Computed values

r2SCAN meta-GGA gives TaNb2Pt3Al6 (No. 65) (remark: doubtful: the cell and its end members may not have kept one structure) an energy of mixing ΔE_mix (reference states: NbPtAl2 and TaPtAl2, both in space group P4/mmm) of 1.103 meV/atom.